Calculated properties

Within optB88-vdW//r2SCAN+rVV10, the reaction Mo(MeCp)(CO)2(NO) → Mo(MeCp)(CO)(NO)* + CO (Mo(MeCp)(CO)2(NO) = dicarbonyl(methylcyclopentadienyl)(nitrosyl)molybdenum) on amorphous SiO$_{2}$ with 4.1 OH/nm² (1.45 nm² surface unit cell) (remark: not checked against measurements; one patch of a glass that a learned potential made; the slab has a lower form) is found to have an adsorbed-product state energy with respect to the isolated reactants of 0.44 eV, a reaction energy from the separated reactants to the separated products of 0.62 eV and an energy cost of desorbing the volatile by-product of 0.18 eV.

Within r2SCAN, the 11 O atoms (those within 4 Å of the defect) at an O vacancy holding one H (charge +1; as H on metal; the missing O was bonded to 2 In and 1 Ga; nearest metals In at 2.1 Å, In at 2.2 Å, Ga at 2.9 Å, Zn at 3.8 Å and Zn at 4.1 Å) in a-InGaZnO$_{4}$ at a low density of 5.53 g/cm³ (remark: not checked against measurements; a learned potential made the glass; without the cell's charged background, about 0.2 eV higher per unit of positive charge) is found to have a mean initial-state O 1s core-level shift (CLS) in binding energy vs. the same atoms without the defect of 0.03 eV.